DFT results

- neutral Be atom interacting with a neutral Au atom in vacuum, lowest electronic state found, spin-unrestricted: scalar-relativistic r2SCAN net unpaired electron count at an internuclear distance of 0.15 Å 3, net unpaired electron count at an internuclear distance of 0.2 Å 3, net unpaired electron count at an internuclear distance of 0.25 Å 3, net unpaired electron count at an internuclear distance of 0.3 Å 1, net unpaired electron count at an internuclear distance of 0.35 Å 1, net unpaired electron count at an internuclear distance of 0.4 Å 1
- WSi2 (I4/mmm), free-standing 0.8 nm diameter [100] nanowire, 12 atoms per repeat, as W4Si8: r²SCAN Fermi-level DOS per atom 0.520 states/(eV atom)
- 4H-carborundum (P63mc), (O_{i} + Vac_{Si}) complex, 4H polytype, charge -1, spin 1/2, on the hexagonal site of Si, about Cs symmetry, nucleus: C with 4 Si at 1.88 to 1.90 Å, 2.87 Å from the atom with the most spin: PBEsol on HSE06 geometries A_iso(¹³C) 8.85 MHz, axial component b of the carbon-13 hyperfine tensor (A∥ = a + 2b) 2.61 MHz, net unpaired spin inside the atomic Voronoi polyhedron 0.026 electrons
- zinc-blende aluminium arsenide, Ni_{i} center, neutral: PBEsol (remark: rough, as an atom is too loosely held to be harmonic) stretching force constant between nickel and each of its 3 nearest arsenic atoms 3.6 eV/Å², stretching force constant between nickel and each of its 3 nearest aluminum atoms 2.1 eV/Å², Ni–As stretching force constant for the 4th nearest As atom -0.1 eV/Å²
- MoOF4···N2H4 precursor complex on the gas-phase protolysis pathway to MoO(NH2NH)F3 + HF, singlet: ωB97M-V//ωB97X-D3(BJ) (remark: not checked against measurements) enthalpy relative to the separated reactants at 298 K -97.1 kJ/mol
- rutile polymorph of TiO2, (001) film strained 25% of the way to the lattice of RuO2, space group P42/mnm, the ideal rutile cell's axes a ≤ b, single domain at 0 K and fixed strain: PBEsol (remark: the same calculation in r2SCAN+rVV10 missed its lab check; functionals disagree over twofold along one direction; undoped rutile TiO2 comes out much too soft) orientationally averaged static dielectric constant 483, zero-frequency dielectric constant for E ⊥ film plane 830, static relative permittivity along the a axis 310, static permittivity in the b direction 310, c-axis static κ 830
- the aqueous cleavage of the Ge-Si bond of GeH(SiH3)2-SiH3 (a cluster model of SiGe) by HF2⁻, 3 further explicit waters, etchant at 1 mol/L, direct path with no adduct: ωB97M-V/SMD//B3LYP-D4 (remark: this method missed its lab check; the change with temperature is unreliable; ωB97M-V's barriers for Ge and SiGe are far above those from measured etch rates) Gibbs free energy of activation ΔG‡ at 80 °C for the greatest climb from the reactants or any previously reached minimum 176.4 kJ/mol, log10 k (Eyring, per bond, k in s⁻¹, 80 °C, 1 M etchant) -13.2
- electron-impact ion-pair formation of In⁺ and I⁻ from gas-phase InI: B2GP-PLYP-D3(BJ)//ωB97X-D3(BJ) (remark: not checked against measurements) minimum energy thermochemically required for the reaction at 0 K 6.13 eV
- low quartz (silicon(IV) oxide), Cr_{Si} center, charge -1, spin 3/2, about C2 symmetry, nucleus: Si with 4 O at 1.58 to 1.63 Å, 3.16 Å from the atom with the most spin, mean of 2 alike: r2SCAN on HSE06 geometries (remark: the isotropic part lacks core polarization) ²⁹Si Fermi contact term -8.57 MHz, ²⁹Si anisotropic hyperfine parameter b (with A∥ = a + 2b) -0.90 MHz
- CCH2CH2CCCHCHC adsorbed on Ru(0001): RPBE//rev-vdW-DF2 (remark: the same calculation in rev-vdW-DF2 missed its lab check) E_form using CH4 gas and H2 gas as references 9.48 eV
- Al(111) with 3.6 Cl per nm² on its terrace, etch step *AlCl + *Cl → AlCl2(g) (the Al is an adatom, and takes Cl from the terrace), 1.10 nm² cell: r2SCAN+rVV10 (remark: not checked against measurements; other bonds change too; the open-shell product is less sure) desorption energy of the volatile product 2.19 eV
- CH4 on the Ru/Si-terminated CsCl-type RuSi(110) surface: optB88-vdW//rev-vdW-DF2 (remark: the same calculation in rev-vdW-DF2 missed its lab check) Ead (negative = bound) -0.16 eV